Computed values

| compound | case | theory | remark | result |
|---|---|---|---|---|
| TiN(111) with θ(O) = 1 at the next N sites and θ(H) = 1/3 on top of the O | reaction Ru(tmm)(CO)3 → Ru(tmm)(CO)2* + CO (Ru(tmm)(CO)3 = tricarbonyl(trimethylenemethane)ruthenium), 0.93 nm² supercell | RPBE//r2SCAN+rVV10 | not checked against measurements | reaction energy (from the separated reactants to the adsorbed products) 1.87 eV; reaction energy (from the separated reactants to the separated products) 1.72 eV; desorption energy of the gaseous product -0.15 eV |
| the gas-phase dissociative electron attachment e⁻ + BMe(OH) → B(OH) + CH3⁻ | - | r2SCAN-D4//ωB97X-D3(BJ) | not checked against measurements | thermochemical threshold energy at 0 K 2.69 eV |
| Al(CH3)2Cp adsorbed on Al-terminated γ-TiAl(110) | - | optB88-vdW//rev-vdW-DF2 | the same calculation in rev-vdW-DF2 missed its lab check on binding energies; some starts fell apart, so it may be short-lived | harmonic free energy of adsorption at 10 Pa (200 °C) 0.39 eV; harmonic free energy of adsorption at 10 Pa (300 °C) 0.69 eV; harmonic free energy of adsorption at 10 Pa (400 °C) 0.99 eV |
| the gas-phase ion-pair formation e⁻ + RhI3 → RhI2⁺ (rearranged) + I⁻ + e⁻ | - | r2SCAN-D4//ωB97X-D3(BJ) | not checked against measurements; a ground state's spin is unsure | thermochemical threshold energy at 0 K 7.77 eV |